DFT results

additional Y atom in phosphosilicate glass (PSG) containing one P atom for every eight Si atoms, q = +1 e, Fermi level in mid-gap, arithmetic mean over the global-minimum sites of the cells by r2SCAN (remark: not checked against measurements; the glass is a bond-switching model) -> dissolution energy relative to bulk Y -3.60 eV, insertion energy relative to an isolated Y atom -7.71 eV
NNb [P-6m2, no. 187], nitrogen-site tin ($\mathrm{Sn_{N}}$) by RPBE on r2SCAN geometries (remark: not checked against measurements) -> defect formation energy of dissolved Sn, chemical potentials set by bulk Sn and N$_{2}$ 10.32 eV
GeSe$_{2}$ in the amorphous state, one Cl2 molecule, deepest energy well in a single cell, centered 3.35 Å from the closest atom of the undisturbed matrix, with a closest contact of 2.66 Å between Cl and Se by PBE0-D3(BJ) on r2SCAN+rVV10 geometries (remark: not checked against measurements; a learned potential made the glass; for the intact gas, which may also react with the glass; the gas is partly an ion, which semilocal DFT favours) -> energy of solution from the gas phase (negative if energetically favourable) -0.37 eV
MoSi$_{2}$ [I4/mmm, no. 139], silicon-site cadmium ($\mathrm{Cd_{Si}}$) by RPBE on r2SCAN geometries (remark: not checked against measurements; may not be converged with the cell's size) -> heat of solution of cadmium (references: bulk Cd and bulk Si) 2.70 eV
N$_{3}$Ta$_{4}$ [I4/mmm, no. 139], nitrogen-site ruthenium ($\mathrm{Ru_{N}}$), ordered-vacancy NaCl-type structure, most stable of the symmetry-inequivalent sites by RPBE on r2SCAN geometries (remark: not checked against measurements) -> defect formation energy of dissolved Ru, chemical potentials set by bulk Ru and N$_{2}$ 6.88 eV
CTi [Fm-3m, no. 225], argon interstitial defect ($\mathrm{Ar_{i}}$), lowest-energy site, relative to Ar gas by RPBE on rescaled r2SCAN geometries (remark: not checked against measurements; the lowest interstitial has a host atom off its site, which may take a high barrier to reach) -> solution energy without ZPE correction 9.38 eV, energy of solution corrected for zero-point vibrations using r2SCAN frequencies 9.43 eV
added Co atom in a-Zn$_{2}$SiO$_{4}$, q = +2 e, Fermi level in mid-gap, arithmetic mean over the global-minimum sites of the cells by PBEsol on r2SCAN geometries (remark: not checked against measurements; a learned potential made the glass) -> dissolution energy relative to bulk Co 0.40 eV, insertion energy relative to an isolated Co atom -5.42 eV
Si$_{2}$Zr [Cmcm, no. 63], carbon interstitial defect ($\mathrm{C_{i}}$), most stable site, C taken from diamond by r2SCAN+rVV10 on rescaled r2SCAN geometries (remark: not checked against measurements) -> solution energy without ZPE correction 2.72 eV